Computed values

* CuSe [P4/nmm], sheet, 3 layers: PBE+D3(BJ) nearest-neighbor distance averaged over all atoms 2.426 Å, geometric thickness (center to center of the outermost atoms) 13.73 Å, average interlayer spacing 5.284 Å
* titanium zinc silicide Ti2ZnSi [Pmmm], (110) surface, 6.7 Å thick film: DFT-PBEsol nearest-neighbor distance averaged over all atoms 2.673 Å, film thickness t from the outermost nuclear positions 4.681 Å, smallest interatomic separation 2.628 Å